Computed values

Sr2Ag3In (space group Cm) by revTPSS → net magnetic moment μ 0.00 Bohr magnetons per atom
monoclinic Zn3TeSe2 (space group Cc, monoclinic) by hybrid DFT (HSE06) → net magnetic moment μ 0.00 Bohr magnetons per atom